Simulation summary

Formula & Space group & Case & Theory & Remark & Result \\
\hline
4H-SiC(0001) with one F on each top Si atom & - & etch step (*C)3SiF + F(g) → (*C)2SiF2 + *C• (F• breaking the Si-C back bond, from the Si side), cell area 0.98 nm² & HSE06-D3(BJ)//r2SCAN+rVV10 with a ωB97M-V cluster correction & r2SCAN+rVV10 missed its lab check on barriers; on the hexagonally stacked one of this polytype's two terraces; semilocal DFT tends to lower or remove radicals' barriers & forward activation barrier starting from the adsorbed reactant 0.78 eV; transition-state energy relative to the separated reactants 0.75 eV; reverse barrier 1.96 eV \\
product complex of the gas-phase protolysis MnCp2 + CH3SH → Mn(CH3S)Cp + CpH & - & sextet & PBE0-D3(BJ)//ωB97X-D3(BJ) & not checked against measurements; a ground state's spin is unsure & enthalpy minus the summed enthalpies of the isolated reactants, all at 298 K -17.2 kJ mol⁻¹ \\
Pt(CH$_3$)$_2$(CO)$_2$–purge–SiH$_3$CH$_3$–purge sequence for thermal ALD of PtSi on the Si-terminated PtSi(011) substrate (lattice constants b < a < c) & - & doses: 10 Pa for 2 s then 100 Pa for 10 s, with 5 s purges & a mean-field microkinetic model on r2SCAN+rVV10//rev-vdW-DF2 (worse than guessing on published processes) & this model missed its lab check; growth from the precursor alone may be false; the model has no sink for the precursor's carbon, so any that stays limits growth; saturation is unsure, as dense layers rebuild the surface; no growth of PtSi; that may be false, as this functional puts deposition too far uphill & net Pt GPC at 100 °C 0.00 atoms/nm²; net Si GPC at 100 °C 0.00 atoms/nm² \\
hexagonal TaSi$_2$ & P6$_2$22 & free-standing (0001) slab, 1.31 nm thick,, number of atomic layers: 6, T: 300 K, transport axis: [10$\bar{1}$0] & PBEsol + non-self-consistent spin-orbit coupling on rescaled r2SCAN geometries & not checked against measurements & ballistic conductance normalised to width 8.46 G₀/nm; ballistic conductance per unit area 0.501 ×10¹⁵ S/m²; ballistic conductance per unit area normalised by its bulk value 1.40; bulk-normalized conductivity (CRTA, same τ as bulk) 0.956 \\